{"formula": "4H-silicon carbide", "sg": "P6₃mc", "case": "pair made of a substitutional B impurity at the Si site and a substitutional Sc impurity at the Si site (B_Si–Sc_Si), 4H polytype, charge -1, spin 1/2, on the hexagonal site of Si and the quasi-cubic site of Si, about Cs symmetry, nucleus: C with 1 B at 1.82 Å, 3 Si at 1.92 to 1.93 Å and 1 Sc at 2.81 Å, 2.97 Å from the atom with the most spin", "xc": "HSE06", "¹³C isotropic hyperfine parameter a_iso [MHz]": 25.0, "¹³C anisotropic hyperfine parameter b (A∥ = a + 2b) [MHz]": 5.04, "spin-up minus spin-down electron count in the atom's Voronoi cell [electrons]": 0.049, "l = 0 projected spin population in the atom's PAW sphere [electrons]": 0.004, "p contribution to the site's PAW-sphere spin magnetisation [electrons]": 0.028}